| Crystal | Case | Functional | Remark | Result |
|---|---|---|---|---|
| cyclo[C(C)CHCHCHCH]* + O* → cyclo[C(C)CCHCHCH]* + OH* on Rh(211) | - | rev-vdW-DF2 | not checked against measurements | reaction energy E_rxn, non-interacting separate adsorbates 0.15 eV |
| Ru (0001), bare | reaction RuO4 → RuO3* + O* at a full inhibitor layer of 1,2,4-triazole (bound by triazole → C2H3N3*; 3.8 per nm²), 1.57 nm² cell | optB88-vdW//r²SCAN+rVV10 | not checked against measurements | final-state energy with products adsorbed, relative to reactants at infinite separation -1.97 eV |